DFT results

| crystal | symmetry | system | functional | remark | lattice thermal conductivity in its best direction at 300 K by the Boltzmann equation in r2SCAN+U [W/(m K)] | mean lattice thermal conductivity with one isotope of each element at 300 K by the Boltzmann equation in r2SCAN+U [W/(m K)] | lattice thermal conductivity along a at 300 K by the Boltzmann equation in r2SCAN+U [W/(m K)] | lattice thermal conductivity along b at 300 K by the Boltzmann equation in r2SCAN+U [W/(m K)] | lattice thermal conductivity along c at 300 K by the Boltzmann equation in r2SCAN+U [W/(m K)] |
|---|---|---|---|---|---|---|---|---|---|
| Gd$_3$CuO$_6$ | P$\bar{1}$, #2 | temperature: 300 | r2SCAN+U | without scattering by spins | 4.01 | 3.68 | 4.01 | 3.99 | 3.08 |